Calculations on O2 on Cp-precovered Ir(211) (1.6 Cp/nm²) (periodic surface cell of 1.82 square nanometres) with rev-vdW-DF2 (remark: this method missed its lab check on clean surfaces) yield an adsorption energy (negative if bound) of -2.61 eV.
Calculations on acetylacetone (enol) adsorbed on zinc-blende ZnS(110), with one H2S for each top Zn, a third of them split into SH and H (molecular adsorption, coverage 0.82 nm⁻²) with ωB97M-V//r2SCAN+rVV10 (remark: not checked against measurements) yield an adsorption energy (negative if bound) of -0.65 eV.
With r2SCAN+rVV10//rev-vdW-DF2, we obtain for (CH3)2NNH2 adsorbed on Rh(111) precovered with 1.9 (MeCp) per nm² (1.57 nm² cell) (remark: the same calculation in rev-vdW-DF2 missed its lab check on clean surfaces; the slab's lower magnetic state isn't used) an adsorption energy (negative if bound) of -1.46 eV.
With RPBE//rev-vdW-DF2, we obtain for HCl adsorbed on Si-terminated NiSi2(111) precovered with 8.7 Cl per nm² (periodic surface cell of 1.15 square nanometres) (remark: the same calculation in rev-vdW-DF2 missed its lab check on clean surfaces; the surface itself rearranges) an adsorption energy (negative if bound) of 0.05 eV and a change in adsorption energy from the clean surface (positive if weaker) of 0.03 eV.
Calculations on RuO4 on NH/Ru(10-15) at a precoverage of 8.9 NH/nm² (periodic surface cell of 1.35 square nanometres) with optB88-vdW//rev-vdW-DF2 (remark: the same calculation in rev-vdW-DF2 missed its lab check on clean surfaces; the layer rearranges into a higher form than its reference, and a lower one may exist) yield an adsorption energy (negative if bound) of -4.47 eV.
With r2SCAN+rVV10//rev-vdW-DF2, we obtain for Si2H6 adsorbed on a Co/Si-terminated CoSi(100) slab already carrying 3.2 Me-amd per nm² (1.56 nm² cell, Me-amd: N,N'-dimethylacetamidinate) (remark: the same calculation in rev-vdW-DF2 missed its lab check on clean surfaces; it may split as it lands; the layer has a lower arrangement that the search missed; the slab's lower magnetic state isn't used) an adsorption energy (negative if bound) of -1.37 eV.
With r2SCAN+rVV10//rev-vdW-DF2, we obtain for atomic I adsorbed on Ru/Si-terminated CsCl-type RuSi(110) precovered with 6.2 CO per nm² (0.97 nm² cell) (remark: the same calculation in rev-vdW-DF2 missed its lab check on clean surfaces) an adsorption energy (negative if bound) of -2.76 eV and a change in adsorption energy from the clean surface (positive if weaker) of 0.03 eV.
With ωB97M-V//r2SCAN+rVV10, we obtain for Ti(NMe2)4 adsorbed on bare GaN(10-10) (coverage 1.01 per nm², intact) (remark: not checked against measurements; partly dissociated, with a bond stretched by over 18%) an adsorption energy (negative if bound) of -4.33 eV.
Calculations on CO bound to hydroxylated monoclinic ZrO2(001), areal density of bridging OH 7.5/nm² (molecular adsorption, coverage 0.93 nm⁻²) with RPBE-D3//r2SCAN+rVV10 (remark: not checked against measurements) yield an adsorption energy (negative if bound) of -0.19 eV.
With RPBE-D3//r2SCAN+rVV10, we obtain for ZrCp(NMe2)3 adsorbed on bare bixbyite In2O3(111) (molecular adsorption, coverage 0.56 nm⁻²) (remark: not checked against measurements) an adsorption energy (negative if bound) of -2.02 eV.